DFT results

Crystal, Symmetry, System, Functional, Remark, Result, experiment
(110)-oriented Y2IrIn surface, P4/mmm, 12.1 Å thick layer, HISS, doubtful: it includes the strain energy of another functional's geometry, surface energy γ 1.05 J/m², -
Rb2LaBiSe4, P2/m, -, HSE06 hybrid DFT, -, calculated largest spacing between adjacent energy levels near the Fermi level 2.369 eV; calculated ε(lowest unoccupied) − ε(highest occupied) 2.369 eV, -
(10-11)-oriented Fe3AlGe surface, R-3m, 16.8 Å thick layer, HSE06 hybrid DFT, doubtful, work function Φ 4.34 eV, -
TaPd3, P63/mmc, -, r2SCAN meta-GGA, -, B0 227 GPa, -
TiAl3-type Pd3In, I4/mmm, "W dopant on an In site, 1/8 substitution", PET-MAD-S 1.6 (machine-learned potential), -, energy of substitution 1.82 eV, -
beta-Ti3Au, Pm-3n, "Fe dopant on a Ti site, 1/24 substitution", HSE06 hybrid DFT, -, spin polarization around the Fermi energy -6.95 %; cell spin magnetic moment 2.457 Bohr magnetons; maximum local spin moment 3.261 Bohr magnetons, -
Si8CGe7, Cm, "neutral Si vacancy defect (site 5 of 6), 32 atoms per supercell, pure elements as reference", DFT (PBEsol), -, defect formation enthalpy ΔHf 2.01 eV, -
Zr4AuGaN2, P-6m2, "neutral Ga vacancy, 32-atom cell, from the pure elements", r2SCAN meta-GGA, -, defect formation enthalpy ΔHf 2.96 eV, -
Fr3Ag3Sb2, R-3m, -, HSE06 hybrid DFT, -, calculated largest spacing between adjacent energy levels near the Fermi level 1.820 eV; calculated ε(lowest unoccupied) − ε(highest occupied) 1.820 eV, -
SrThBr6, Pmma, -, r2SCAN+rVV10, -, calculated minimum direct band gap 2.918 eV, -
MgRhSb, F-43m, "In dopant on a Mg site, 1/8 substitution", r2SCAN meta-GGA, -, energy of substitution 0.40 eV, -
(10-10)-oriented Mn2Ge surface, P-62m, 11.1 Å thick layer, DFT (PBEsol), -, average nearest-neighbour interatomic distance 2.419 Å; slab thickness between the outermost nuclei 9.327 Å; shortest interatomic distance d_min 2.352 Å, -
(100)-oriented Ag2CuSbSe4 surface, I-42m, 8.6 Å thick layer, rev-vdW-DF2, doubtful: it includes the strain energy of another functional's geometry, surface energy γ 0.49 J/m², -
Sr2BiSbO2Te3, Cm, -, HSE06 hybrid DFT, -, mass density 6.062 g/cm^3; average nearest-neighbour interatomic distance 2.483 Å; a-axis length 14.34 Å; unit-cell edge length b 4.253 Å; c lattice constant 9.737 Å; angle between the a and c axes of the conventional cell 121.9 deg, -
TiGeN2O, Cc, -, HSE06 hybrid DFT, -, a-axis length 9.764 Å; unit-cell edge length b 5.990 Å; c lattice constant 5.244 Å; mass density 3.563 g/cm^3; average nearest-neighbour interatomic distance 1.795 Å; angle between the a and c axes of the conventional cell 90.07 deg, -
Ti2AlO, P63/mmc, "neutral Ti vacancy defect, periodic cell with 32 atoms", WC, -, DOS within ~0.4 eV of EF 0.605 states/eV per atom, -
MoRu2Ni, P4/mmm, "neutral Mo-on-Ni antisite, 32-atom cell", AM05, -, DOS within ~0.4 eV of EF 0.845 states/eV per atom, -
rutile GeO2, -, -, HSE06@PBE, -, calculated minimum direct band gap 3.541 eV, band gap 4.68 eV (rutile)
Cu2ZnSnS4, I-4, "Be substituting for Sn, 1 in 4", HSE06 hybrid DFT, doubtful, calculated largest spacing between adjacent energy levels near the Fermi level 1.386 eV; cell spin magnetic moment 0.250 Bohr magnetons; maximum local spin moment 0.048 Bohr magnetons, -
AgCuAl2Se4, Amm2, -, r2SCAN meta-GGA, -, average electron effective mass 0.16 mₑ, -
Mn2Pd3Ag6, C2/m, -, PBEsol+DMFT, -, largest paramagnetic-state d-shell local moment at long times 3.945 Bohr magnetons; largest instantaneous d-shell magnetic moment 4.017 Bohr magnetons, -
WO3, P4/nmm, "Te substituting for W, 1 in 8", r2SCAN+rVV10, -, calculated largest spacing between adjacent energy levels near the Fermi level 1.214 eV; calculated ε(lowest unoccupied) − ε(highest occupied) 1.214 eV, WO3 (P21/c): band gap 2.6 eV (n-type)
In7P5As2, I-4m2, "Mg dopant on an In site (site 2 of 4), 1/14 substitution", r2SCAN meta-GGA, -, a-axis length 4.192 Å; c lattice constant 42.08 Å; average distance from the dopant site to its 4 nearest neighbors 2.578 Å; relative variation of the volume per atom -0.406 %, -
VRuIrGa, F-43m, -, PBEsol+DMFT, -, calculated band-gap energy 0.00 eV, -